* Cs2AlH5 (space group P4/mmm): PBEsol+D3(BJ) V/N 18 A^3/atom
* Na$_4$CuI$_5$ (space group #71): r2SCAN meta-GGA V/N 31 A^3/atom